## clean Mo(110) compared with amorphous SiO2 with an OH density of 4.1 nm⁻², initial uptake of MoCl5 after the inhibitor ethanol (100 Pa; a layer with a one-molecule gap in each cell wherever it stays), precursor pressure at the surface 10 Pa
transition-state theory on rev-vdW-DF2//r2SCAN+rVV10 (no better than guessing on published processes) results
remark: this method missed its lab check on sticking probabilities; first steps on ideal surfaces, not a film's selectivity; one patch of a glass that a learned potential made; the slab has a lower form; this approach missed its lab check on selectivity; uptake on Mo(110) is rough
decadic logarithm of the uptake rate ratio r(Mo(110))/r(SiO2) at 250 °C: 2.0
decadic logarithm of the uptake rate ratio r(Mo(110))/r(SiO2) at 400 °C: 2.5